First-principles data

1. InGaZnO$_4$ quenched into the amorphous state at 270 K ps⁻¹, O atom (bonded to 1 In, 2 Ga and 1 Zn; 3.51 Å from the defect) at interstitial H (charge -1; as H on metal; nearest metals In at 1.8 Å, Zn at 2.0 Å, Zn at 2.5 Å, Ga at 3.2 Å and Zn at 3.2 Å): r²SCAN (remark: such values missed their lab check; a learned potential made the glass; usually not the lowest form at this charge; includes a lasting rearrangement of the glass) ¹⁷O quadrupolar coupling constant C_Q 2.79 MHz, electric field gradient asymmetry parameter 0.36
2. amorphous In-Ga-Zn oxide (In:Ga:Zn = 3:1:1), O atom (bonded to 3 In and 1 Ga; 3.46 Å from the defect) at an O vacancy holding two H (charge +2; as one H on metal and a hydroxyl; the missing O was bonded to 3 In; nearest metals In at 1.8 Å, In at 2.5 Å, In at 2.7 Å, Zn at 3.3 Å and In at 3.5 Å): LAK on r2SCAN geometries (remark: such values missed their lab check; a learned potential made the glass) ¹⁷O quadrupolar coupling constant C_Q -2.40 MHz